When a Sb atom (in C2H7NOSb; bonded to O and N, and to O of the surface) of the adsorbed product of the step O-Sb(NMe2)2* + H2O → O-Sb(NMe2)(OH)* + HNMe2 (earlier: Sb(NMe2)3 binds at O-H and loses NMe2 as HNMe2) on silanol-terminated SiO2 (α-cristobalite, (101) face) with 4.9 single ≡Si–OH sites per nm² (surface concentration Γ = 0.61 nm⁻²) is calculated with PBEsol ΔSCF on r²SCAN+rVV10 geometries (remark: its lab check passed, but had no case like this; its calibration, in a metal, may not carry over; the product may have lower forms; less sure, as electrons probably drifted into a level that the hole pulls down), the BE(Sb 3d5/2) relative to E_vac of the surface prior to adsorption (single-line experimental calibration) is 536.49 eV.

When the reaction 1/2 [CoCl2]2(g) + 5/4 Si2H6(g) → CoSi2(s) + 1/2 SiCl4(g) + 15/4 H2(g) is calculated with optB88-vdW//rev-vdW-DF2 (remark: this method missed its lab check, putting depositions too far uphill), the ZPE-uncorrected reaction energy (electronic energies only) is -3.80 eV, the reaction free energy at 200 °C with each gas at 1 bar is -4.81 eV, the reaction free energy at 300 °C with each gas at 1 bar is -4.99 eV and the reaction free energy at 400 °C with each gas at 1 bar is -5.17 eV.

We ran optB88-vdW//rev-vdW-DF2 on AlCl3* dissociation to AlCl2* + Cl* on the Al/Sc termination of Al3Sc(111), Cp-precovered at 3.0 nm⁻² (in-plane cell area 2.03 nm²) (remark: the same calculation in rev-vdW-DF2 missed its lab check on clean surfaces' barriers; the saddle has no imaginary mode on a rigid slab; the surface itself rearranges; may include a further rebuilding of the surface) and found that its transition-state energy referenced to the vapour-phase reactant is -1.20 eV.

We ran RPBE//r²SCAN+rVV10 on 4H polytype SiC(11-20), adsorbed H coverage 22.4 nm⁻² on the initially clean surface (surface area of 1.07 nm² per cell) (remark: a rebuilt layer, which a real surface needn't reach; r2SCAN+rVV10 missed its lab check on level shifts) and found that its surface-modification-induced change in vacuum level relative to the electrostatic potential at the slab center is -0.70 eV.

We ran HSE06 on r²SCAN geometries on an O atom (bonded to 4 Ga; 3.62 Å from the defect) at interstitial H (charge +1; as a hydroxyl; nearest metals Ga at 2.3 Å, Ga at 2.5 Å, Ga at 2.6 Å, Ga at 2.7 Å and Ga at 2.9 Å) in amorphous In-Ga oxide (In:Ga = 1:5) (remark: such values missed their lab check; a learned potential made the glass) and found that its ¹⁷O quadrupolar coupling constant C_Q is -2.70 MHz.

When aqueous [Mn(H3SiO4)2(H2O)4] (octahedral, sextet, ligand bound by 2 O, protonated at O ×6; ligand, in any protonation state: silicate) is calculated with ωB97M-V/SMD//B3LYP-D4 with no outer waters, the energy of the highest occupied molecular orbital is -8.648 eV, the LUMO level (possibly a diffuse orbital) is 0.414 eV, the Gibbs energy of solvation in a continuum solvent is -254.1 kJ mol⁻¹ and the electric dipole moment is 18.65 D.

When the aqueous oxidation of the SiH-Si back bond at a corner site of an H-capped Si10 cluster modelling silicon (111), by H2O2 with NH3 (explicit solvation +3 H2O, 1 M etchant, components pre-bound, alternative to the lowest path located, stepwise oxidation) is calculated with PBE0-D3(BJ)/SMD//B3LYP-D4 (remark: this method missed its lab check), the ΔG‡(25 °C, largest rise from reactants or any earlier minimum) is 80.8 kJ mol⁻¹.

When Sn_In in ordered In0.5Al0.5P (#115) is calculated with r²SCAN, the unpaired-electron count n_unp at a net charge of +1 is 0.0 and the unpaired-electron count n_unp at a net charge of 0 is 1.

When Br at a vacancy trap on the Ta sublattice of TaC (#225) (Br surrounded by 5 Ta and 9 C, with matrix C pushed off the regular sites) is calculated with PBEsol on rescaled r²SCAN geometries (remark: not checked against measurements; the small cell strains the interstitial, raising its energy), the Eb of interstitial Br to the vacancy (no ZPE, Eb > 0 for attraction) is 5.85 eV and the Br–vacancy binding energy (relative to interstitial Br, positive for attraction, with r2SCAN ZPE correction) is 5.85 eV.

When diffusion of the pair of substitutional O and a vacancy on N sites along the Σ5 (210)[001] symmetric tilt grain boundary in rock-salt TiN is calculated with r²SCAN (remark: not checked against measurements), the segregation energy relative to the same defect in bulk TiN (negative = favourable) is -0.31 eV.

When a surface Ti atom (bonded to 6 O; 1.6 Å below the adsorbate-free surface's top heavy atom) beside reacted MeSO3H (split into CH3O3S (on Ti) and H (on O)) on (001)-oriented anatase TiO2 after surface hydroxylation (4.7 × 10¹⁴ terminal OH groups/cm²) (surface concentration Γ = 0.78 nm⁻²) is calculated with r²SCAN+rVV10 (remark: the real surface's full reconstruction is left out; other products may be lower), the shortest Ti–O bond length is 1.71 Å and the longest Ti–O bond is 2.49 Å.

When Ta_Al in w-AlN (charge 0, spin 1, about C3v symmetry, nucleus: Ta with 5 N at 2.04 to 2.65 Å, part of the defect and with the most spin) is calculated with PBEsol on HSE06 geometries (remark: transition-metal guests' couplings missed their lab check; the orbital term is left out, and may be large; the isotropic part lacks core polarization), the dipolar hyperfine coupling constant of ¹⁸¹Ta (T in A∥ = a_iso + 2T) is 24.6 MHz.

We ran r²SCAN on B on Mg's site next to Sc on Mg's site in MgO (Fm-3m) (charge +1, Cs symmetry, local vibrational mode: the 2nd highest of 3) and found that its fraction of the mode's kinetic energy localized on the defect's B atom is 0.57, its mode kinetic energy fraction on O at 1.54 Å from the defect B atom (higher value of 2 such neighbors) is 0.09, its fraction of the mode's kinetic energy on an O atom 1.54 Å from the defect's B (smaller fraction of 2 such atoms) is 0.05, its fraction of the mode's kinetic energy on one O atom 1.55 Å from the defect B atom is 0.04, its kinetic energy distribution (KED) fraction for one magnesium atom 2.54 Å from the defect's boron is 0.02 and its angle between ⟨110⟩ and the displacement of the defect B atom is 11 °.

When the reactant complex of the gas-phase ligand exchange Ti(CH3)Cl3 + Al(N(CH3)2)3 → Ti(N(CH3)2)Cl3 + Al(N(CH3)2)2(CH3) (S = 0) is calculated with r²SCAN-D4//ωB97X-D3(BJ) (remark: not checked against measurements), the ΔH_298 with respect to the isolated reactants is -117.0 kJ mol⁻¹.

When V_Sn in cassiterite (SnO2) (total magnetic moment 1 μB for q = -3 and 0 μB for q = -4) is calculated with r²SCAN (remark: an unsure charge correction; this method missed its lab check), the trap level Et − Ev (3-/4-) is 1.59 eV and the trap depth Ec − Et (3-/4-) is 0.19 eV.

We ran LC-ωPBE-D3(BJ)/SMD//B3LYP-D4 on the aqueous SiH(SiH3)2–Cl + F⁻ reaction (Si–Cl scission, cluster model of Si after halogen etching) (extra explicit waters: 3, etchant: 1 M, mechanism: associative) (remark: this method missed its lab check; no saddle was found, so a constrained structure stands in for it) and found that its Gibbs energy of the Si–Cl cleavage transition state (TS2) at 25 °C measured from the reactants at infinite separation is -17.6 kJ mol⁻¹.